Computed values

Compound & Space group & System & Functional & Remark & Result \\
\hline
Mn2Ru5RhGa4 & Cm & +2% biaxial strain in the (010) plane & DFT (PBEsol) & not the ground state & density of states within about 0.4 eV of the Fermi level 0.639 states/eV per atom; spin polarisation near the Fermi level 26.03 %; largest spin moment on one atom 2.821 μB; energy relative to the unstrained cell 11.46 meV/atom; mean in-plane stress, positive in tension 6.880 GPa \\
GaBi$_{2}$Zr$_{3}$ & No. 63 & - & r2SCAN+SOC & - & density of states within about 0.4 eV of the Fermi level 0.768 states/eV per atom \\
Ga$_{12}$Cr & No. 204 & - & HSE06 hybrid DFT & - & density of states within about 0.4 eV of the Fermi level 0.293 states/eV per atom \\
YFe2Al2 & I4/mmm & spins ferromagnetic & DFT (PBEsol) & - & density of states within about 0.4 eV of the Fermi level 1.062 states/eV per atom; spin polarisation near the Fermi level -25.38 %; largest spin moment on one atom 0.686 μB \\